## non-crystalline SiO2 of normal mass density from a bond-switching simulation, one Xe atom, at one cell's bottleneck, in a ring of 7 Si and 7 O atoms, centred 2.19 Å from the nearest atom of the undisturbed glass, closest contact Xe to O 2.77 Å, at the transition state
r2SCAN+rVV10 results
remark: the glass is a bond-switching model
Xe Bader charge: 0.08 e
largest shift in position of a host atom: 0.60 angstrom
glass strain energy: 1.20 eV

## antipolar orthorhombic (Pbca) ZrO2 with Ca on 6.25% of the cation sites and compensating vacancies on 3.12% of the O sites, clamped to the polar phase's (001) plane at 0% biaxial strain, in its own lowest orientation, one quasi-random Zr30Ca2O62 cell
r2SCAN+rVV10 results
remark: not checked against measurements
short lattice constant of the pseudocubic cell: 5.091 angstrom
intermediate pseudocubic lattice parameter: 5.122 angstrom
largest pseudocubic lattice parameter: 5.221 angstrom

## wurtzite AlN (P63mc), B on Al's site next to C on N's site, charge +2, spin 1/2, about Cs symmetry, nucleus: N with 4 Al at 1.86 to 1.93 Å, 3.32 Å from the atom with the most spin, mean of 2 alike
HSE06 results
¹⁴N A-tensor eigenvalue of smallest magnitude: 2.81 MHz
principal component of A(¹⁴N) with the second-largest magnitude: 2.84 MHz
largest-magnitude principal component of the nitrogen-14 hyperfine interaction: 6.94 MHz
core polarisation term of the ¹⁴N isotropic HFCC: -1.20 MHz

## bare θ-TaN(0001), ending in Ta, ordered monolayer of the phosphonic acid C4H11O3P (R-PO(OH)2 → RPO3H* + ½ H2, R = butyl), 4.48 molecules per nm², 1 per cell
rev-vdW-DF2 results
remark: this kind of calculation missed its lab check; such changes were mostly too negative; its size may be too small, as electrons may leak into the layer
coating-induced work function change: -3.52 eV